DFT results

[DFT-LDA] WP(11-20) surface (space group P-6m2), 8.0 Å thick film (remark: doubtful: it includes the strain energy of another functional's geometry): surface formation energy = 2.8 J/m^2
[DFT (PBE)] InScN₂(1 1 0) surface (space group P4/mmm), 6.8 Å thick film (remark: doubtful: it includes the strain energy of another functional's geometry): surface formation energy = 0.8 J/m^2
[WC] wurtzite InSb (space group P63mc), (11-20) surface, 9.2 Å film (remark: doubtful: it includes the strain energy of another functional's geometry): surface formation energy = 0.4 J/m^2
[SevenNet-l3i5 (machine-learned potential)] ZnHgO₂(1 1 0) surface (space group Cmmm), 18.3 Å thick film: surface formation energy = 0.2 J/m^2
[PET-OMAD-S (machine-learned potential)] Hf₃Sb(0001) surface (space group P6₃/mmc), 5.2 Å thick film: surface formation energy = 1.3 J/m^2
[r2SCAN meta-GGA] In2CO (space group R3m), (11-20) surface, 5.5 Å film (remark: doubtful: it includes the strain energy of another functional's geometry): surface formation energy = 1.1 J/m^2
[DFT (PBE)] InGa3As2Sb2 (space group P3m1), (11-20) surface, 8.6 Å film: surface formation energy = 0.3 J/m^2
[DFT-LDA] VWO₄(0 1 0) surface (space group Cmmm), 13.5 Å thick film: surface formation energy = 1.2 J/m^2
[PBE+D3] GeSi₂C₂Sn(11-20) surface (space group P3m1), 3.5 Å thick film: surface formation energy = 0.8 J/m^2
[PBE+D3(BJ)] wurtzite AlSb(11-20) surface (space group P6₃mc), 6.6 Å thick film (remark: doubtful: it includes the strain energy of another functional's geometry): surface formation energy = 0.7 J/m^2
[DFT (PBEsol)] Al₂B₂N₃P(0 1 0) surface (space group Cm), 5.4 Å thick film: surface formation energy = 1.2 J/m^2
[DFT (PBEsol)] TiO₂(0 0 1) surface (space group Pnma), 13.5 Å thick film: surface formation energy = 0.8 J/m^2; vs experiment: TiO2 (rutile, P42/mnm): mean surface energy = 2.2 J/m² (surface enthalpy)
[PET-MAD-S 1.6 (machine-learned potential)] CdPbS₂(11-20) surface (space group R-3m), 8.0 Å thick film: surface formation energy = 0.4 J/m^2
[DFT (PBE)] NiAs-type ZrTe(11-20) surface, 7.5 Å thick film: surface formation energy = 0.8 J/m^2
[r2SCAN+D3(BJ)-ATM+SOC] ZnCuAgPt(1 1 0) surface (space group Pmm2), 8.9 Å thick film (remark: doubtful: it includes the strain energy of another functional's geometry): surface formation energy = 1.4 J/m^2
[revPBE] rhombohedral YOF(0001) surface (space group R-3m), 6.3 Å thick film (remark: doubtful: it includes the strain energy of another functional's geometry): surface formation energy = 0.7 J/m^2
[r2SCAN meta-GGA] D019 Co₃W(0001) surface, 8.2 Å thick film (remark: doubtful: it includes the strain energy of another functional's geometry): surface formation energy = 2.8 J/m^2
[DFT (PBE)] WGe(0 0 1) surface (space group P2₁3), 12.5 Å thick film: surface formation energy = 1.7 J/m^2
[rigid-ion Morse (force field)] MgZnO2 (space group Pmn21), (100) surface, 5.0 Å film: surface formation energy = 1.3 J/m^2
[DFT-LDA] HfZrH4 (space group C2/m), (010) surface, 5.3 Å film (remark: doubtful: it includes the strain energy of another functional's geometry): surface formation energy = 2.1 J/m^2
[RPBE] FeB-type TiSi (space group Pnma), (010) surface, 3.6 Å film (remark: doubtful: it includes the strain energy of another functional's geometry): surface formation energy = 1.8 J/m^2
[DFT (PBE)] Cd₂Mg₃O₅(0 1 0) surface (space group Immm), 4.4 Å thick film (remark: doubtful: it includes the strain energy of another functional's geometry): surface formation energy = 0.6 J/m^2
[r2SCAN meta-GGA] NiPtGe(1 0 0) surface (space group Pmmn), 7.0 Å thick film: surface formation energy = 1.3 J/m^2
[PBE+rVV10L] Cr₂MoSi₆(0 0 1) surface (space group C222), 12.9 Å thick film (remark: doubtful: it includes the strain energy of another functional's geometry): surface formation energy = 2.2 J/m^2
[SevenNet-0 (machine-learned potential)] MoTiC₂(11-20) surface (space group R-3m), 9.1 Å thick film: surface formation energy = 2.6 J/m^2
[DFT (PBEsol)] InNaTe₂(1 0 1) surface (space group I4/mcm), 8.1 Å thick film: surface formation energy = 0.4 J/m^2
[PET-OMAD-S (machine-learned potential)] alpha-quartz GeO₂(0001) surface, 5.8 Å thick film: surface formation energy = 1.7 J/m^2
[DFT-LDA] Hg₃CdZn₂Te₆(0 1 0) surface (space group Cm), 20.1 Å thick film: surface formation energy = 0.3 J/m^2
[DFT (PBEsol)] rock salt RbBr(0 0 1) surface (space group Fm-3m), 6.8 Å thick film: surface formation energy = 0.1 J/m^2
[DFT-LDA] β-GaAlO₃(1 0 0) surface (space group C2/m), 5.9 Å thick film (remark: doubtful: it includes the strain energy of another functional's geometry): surface formation energy = 1.1 J/m^2
[PET-MAD-S 1.6 (machine-learned potential)] layered MoLiO₂(11-20) surface (space group R-3m), 5.5 Å thick film: surface formation energy = 1.4 J/m^2
[DFT (PBE)] rock-salt TlBr (space group Fm-3m), (001) surface, 6.8 Å film: surface formation energy = 0.1 J/m^2